{"compound": "trigonal Mg2B3N3Te2", "space_group": "P321", "method": "HSE06+D3", "formation energy per atom [eV atom⁻¹]": -1.14}
{"compound": "orthorhombic VThB4", "space_group": "Cmmm", "method": "DFT (r2SCAN)", "formation energy per atom [eV atom⁻¹]": -0.71}
{"compound": "hexagonal Ir2Th3Ba", "space_group": "P6/mmm", "method": "r²SCAN+rVV10", "formation energy per atom [eV atom⁻¹]": -0.60}
{"compound": "hexagonal GaNiCe", "space_group": "P-62m", "method": "DFT (PBEsol)", "formation energy per atom [eV atom⁻¹]": -0.59}
{"compound": "tetragonal CdI2", "space_group": "P4_2/nmc", "method": "r²SCAN+rVV10", "formation energy per atom [eV atom⁻¹]": -0.68, "measured": "CdI2 (hexagonal): formation enthalpy -203.3 kJ/mol (298 K)"}
{"compound": "orthorhombic BeHg2BaS4", "space_group": "I222", "method": "r²SCAN+rVV10", "formation energy per atom [eV atom⁻¹]": -1.03}
{"compound": "rhombohedral Hf2NS2", "space_group": "R-3m", "method": "DFT (r2SCAN)", "formation energy per atom [eV atom⁻¹]": -1.74}
{"compound": "cubic K2SiF6", "method": "DFT (r2SCAN)", "formation energy per atom [eV atom⁻¹]": -3.42, "measured": "formation enthalpy -2956 kJ/mol, or -3.4041 eV/atom (298 K)"}
{"compound": "cubic Cu2Se", "space_group": "Fm-3m", "method": "DFT (r2SCAN)", "formation energy per atom [eV atom⁻¹]": -0.03, "measured": "formation enthalpy -55 kJ/mol (α cubic)"}
{"compound": "rhombohedral EuRaO2", "space_group": "R-3m", "method": "DFT (r2SCAN)", "formation energy per atom [eV atom⁻¹]": -2.72}
{"compound": "trigonal RhCuTe2", "space_group": "P-3m1", "method": "DFT (r2SCAN)", "formation energy per atom [eV atom⁻¹]": -0.24}
{"compound": "orthorhombic ScYS3", "space_group": "Pnma", "method": "DFT (r2SCAN)", "formation energy per atom [eV atom⁻¹]": -2.30}